First-principles data

first transition state in the aqueous cleavage of the Ga-O bond of Ga(OH)2(H2O)-OSi(OH)3 (a cluster model of a silicate of Ga) by HF with H3O⁺, 3 further explicit waters, etchant at 1 mol/L, its parts already together, a path on which the metal first binds the new group; at this point: Ga-F forms and H transfer / B3LYP-D4/C-PCM / distance between the central Ga and the leaving O 1.816 Å / imag. freq. (abs. value) 52 cm^-1 / forming Ga–F bond distance 2.942 Å / ∠(forming bond, bond to LG) 78 °